MACE-MPA-0 (machine-learned potential) run on Au3Zr5 (P4/mmm) finished: lowest zone-center optical phonon frequency (negative if imaginary) = 47.14 1/cm